Computed values

Calculations on ScTa6Nb2 (Immm) with PET-OMAD-S (machine-learned potential) yield a polycrystalline shear modulus in the Voigt-Reuss-Hill approximation of 19.15 GPa, a Young's modulus E in the Hill approximation of 54.98 GPa, a max. Γ phonon freq. (computed cell) of 211.8 1/cm, an alloy formation enthalpy from the I4/mmm parent compounds ScNb8 and ScTa8 of 5.440 meV atom⁻¹, a ν (Hill average) of 0.435 and a polycrystalline longitudinal elastic wave velocity v_l of 3.525 km s⁻¹. Calculations on In8N4P2SbAs (P1) with PET-MAD-S 1.6 (machine-learned potential) yield a polycrystalline shear modulus in the Voigt-Reuss-Hill approximation of 29.38 GPa, a Young's modulus E in the Hill approximation of 78.44 GPa, a max. Γ phonon freq. (computed cell) of 516.7 1/cm, an alloy formation enthalpy from the Cm parent compounds In4N2PAs and In4N2PSb of 6.558 meV atom⁻¹, a ν (Hill average) of 0.335 and a Vickers hardness (empirical model) of 4.436 GPa. With GGA-PBEsol, we obtain for KPdH (potassium palladium hydride) (Cmcm) a polycrystalline shear modulus in the Voigt-Reuss-Hill approximation of 9.29 GPa, a Young's modulus E in the Hill approximation of 24.37 GPa, a ν (Hill average) of 0.311, a polycrystalline longitudinal elastic wave velocity v_l of 3.009 km s⁻¹ and a polycrystalline transverse sound velocity of 1.575 km s⁻¹. Calculations on RuCu8 intermetallic (I4/mmm) with MACE-MPA-0 (machine-learned potential) yield a polycrystalline shear modulus in the Voigt-Reuss-Hill approximation of 52.37 GPa, a Young's modulus E in the Hill approximation of 140.2 GPa, a C11 of 233.8 GPa, a C12 of 77.52 GPa, a C13 of 129.0 GPa and a C33 of 166.6 GPa. Calculations on Ta3Ti3WCo5 intermetallic (Imm2) with MACE-MPA-0 (machine-learned potential) yield a polycrystalline shear modulus in the Voigt-Reuss-Hill approximation of 39.19 GPa, a Young's modulus E in the Hill approximation of 110.2 GPa, a max. Γ phonon freq. (computed cell) of 250.4 1/cm, an alloy formation enthalpy from the Immm parent compounds Ti6WCo5 and Ta6WCo5 of -3.429 meV atom⁻¹, a ν (Hill average) of 0.406 and a polycrystalline longitudinal elastic wave velocity v_l of 4.702 km s⁻¹. With r²SCAN, we obtain for Ir6NiGa5 (Immm) (remark: doubtful) a polycrystalline shear modulus in the Voigt-Reuss-Hill approximation of 90.86 GPa, a Young's modulus E in the Hill approximation of 243.1 GPa, a ν (Hill average) of 0.338, a polycrystalline longitudinal elastic wave velocity v_l of 4.835 km s⁻¹, a polycrystalline transverse sound velocity of 2.393 km s⁻¹ and a Debye temperature derived from elastic moduli of 334.9 K. Calculations on In6TeS2Se3 (Cm) with PET-OMAD-S+D3(BJ) (machine-learned potential) yield a polycrystalline shear modulus in the Voigt-Reuss-Hill approximation of 15.40 GPa, a Young's modulus E in the Hill approximation of 40.04 GPa and a ν (Hill average) of 0.300. With GGA-PBEsol, we obtain for AcCuTeO6 (P312) a polycrystalline shear modulus in the Voigt-Reuss-Hill approximation of 49.34 GPa, a Young's modulus E in the Hill approximation of 131.2 GPa, a C11 of 212.0 GPa, a C12 of 107.4 GPa, a C13 of 88.96 GPa and a C33 of 173.6 GPa.